{"formula": "W-Ta compound W7Ta", "sg": "#115", "xc": "r2SCAN meta-GGA", "remark": "doubtful: it includes the strain energy of another functional's geometry", "energy of formation [eV per atom]": 0.1}